First-principles data

amorphous mixed oxide of indium, gallium and zinc in the atomic proportions 1:4:1, Ga atom (bonded to 5 O; 3.85 Å from the defect) at an O vacancy holding one H (charge +1; as H on metal; the missing O was bonded to 2 Ga; nearest metals Ga at 1.8 Å, Ga at 2.4 Å, Zn at 2.7 Å, Ga at 2.9 Å and Zn at 3.0 Å) by r²SCAN (remark: such values missed their lab check; a learned potential made the glass) → ⁷¹Ga quadrupolar coupling constant C_Q 15.1 MHz, quadrupolar asymmetry parameter ηQ 0.65
non-crystalline Ga2O3, Ga atom (bonded to 6 O at 1.92 to 2.16 Å), defect-free, melt-quenched sample 5 by r²SCAN (remark: such values missed their lab check; a learned potential made the glass) → ⁷¹Ga quadrupolar coupling constant C_Q 13.8 MHz, quadrupolar asymmetry parameter ηQ 0.34
amorphous indium-gallium oxide (1:1 In:Ga), Ga atom (bonded to 4 O at 1.81 to 1.88 Å) (the lower in coupling of 2 such), defect-free, melt-quenched sample 7 by HSE06 on r2SCAN geometries (remark: such values missed their lab check; a learned potential made the glass) → ⁷¹Ga quadrupolar coupling constant C_Q 16.1 MHz
amorphous mixed oxide of indium, gallium and zinc in the atomic proportions 3:1:1, Ga atom (bonded to 4 O; 2.08 Å from the defect) at an O vacancy (charge +2; the missing O was bonded to 1 In, 1 Ga and 1 Zn; nearest metals In at 2.1 Å, Ga at 2.1 Å, Zn at 2.4 Å, In at 3.2 Å and Ga at 3.3 Å) by r²SCAN (remark: such values missed their lab check; a learned potential made the glass) → ⁷¹Ga quadrupolar coupling constant C_Q 26.9 MHz, quadrupolar asymmetry parameter ηQ 0.53